First-principles data

| compound | symmetry | functional | E_form [eV atom⁻¹] |
|---|---|---|---|
| Pb4SiGe3 | R3m | r2SCAN+rVV10 | 0.34 |
| SnCoCa | P4/nmm | HSE06 | -0.46 |